Calculated properties

TiN on 1.8 nm HfO2 and 0.7 nm SiO2, oxygen plane with 3 N; PBE; work of separation: 6.93 J/m2